Simulation summary

Ca3Sc2O6 (I4/mmm) / DFT-LDA / electron effective mass m*: 1.44 mₑ
TaZn7 (Fm-3m) / DFT (PBEsol) / calculated band gap: 0.00 eV
RbAgCaH4 (I4mm) / HISS+SOC / calculated band gap: 3.03 eV
KCdClBr2 (P21/m) / DFT (PBEsol) / electron effective mass m*: 0.36 mₑ
LaAuSO2 (P21) / HSE06 hybrid DFT / calculated band gap: 2.25 eV
Cd3ZnSe2Te2 (P3m1) / DFT (PBEsol) (remark: without LO-TO splitting) / top zone-centre optical mode: 192 1/cm
YSc2InN4 (I4/mmm) / DFT (PBEsol) / frequency of the lowest Γ-point optical mode (negative values denote imaginary frequencies): 116.6 1/cm / orientation-averaged phonon thermal conductivity at room temperature: 6.854 W/mK / κL perpendicular to c at room temperature: 7.194 W/mK / lattice thermal conductivity κL along c at room temperature: 6.174 W/mK / directionally averaged lattice thermal conductivity at room temperature without isotope scattering: 6.856 W/mK
W2AlC (Cm) / DFT (PBEsol) / DOS within ~0.4 eV of EF: 0.618 states/eV per atom / max. Γ phonon freq. (computed cell): 727.3 1/cm
monoclinic AlNbO4, uniaxial [010] strain of +3%, laterally clamped / PBE0+SOC / calculated direct gap Eg,dir: 6.007 eV
ZrIrAgAl (F-43m) / HSE06 hybrid DFT (remark: without LO-TO splitting) / top zone-centre optical mode: 242 1/cm
RbNiPF6 (P3) / HSE06 hybrid DFT / density: 2.902 g/cm^3 / avg. NN distance rNN: 1.835 Å / cell parameter a: 6.724 Å / c lattice constant: 4.226 Å / P-site bond length averaged over the 6 nearest neighbours: 2.295 Å
Y2PtNi (P4/mmm) / MACE-MPA-0 (machine-learned potential) / c44: 26.23 GPa / Poisson's ratio (Voigt–Reuss–Hill average): 0.352 / polycrystalline longitudinal sound velocity: 3.846 km s⁻¹ / transverse sound velocity vt of the polycrystalline aggregate: 1.839 km s⁻¹ / elastic Debye temperature θD: 224.6 K
Ga5Sb3Se3 (Pmm2), lattice parameters set to Al5Sb3Se3 values / r2SCAN-L / calculated band gap: 0.32 eV
YAg2In4 (P4/mmm) / DFT (PBEsol) / frequency of the lowest Γ-point optical mode (negative values denote imaginary frequencies): 56.94 1/cm / phonon-limited basal-plane resistivity at room temperature: 18.27 uOhm cm / c-axis ρe-ph at room temperature: 28.84 uOhm cm / total EPC strength λ: 0.436 / electron mean free path at room temperature: 8.318 nm
W4Si3C (Fmm2) / OFR2 / DOS within ~0.4 eV of EF: 0.347 states/eV per atom / alloy formation enthalpy from the P-6m2 parent compounds WC and WSi: 253.1 meV/atom
γ-TiCu (P4/nmm), biaxially strained by -2.4% in the (100) plane / GAM / frequency of the lowest Γ-point optical mode (negative values denote imaginary frequencies): 194.6 1/cm